rev-vdW-DF2 run on AsH3(ads) on clean Pt(111), coverage 0.94 per nm², intact (remark: at best metastable, as a reacted form is lower in r2SCAN+rVV10) finished: shortest bond from adsorbate As to surface Pt = 2.36 angstrom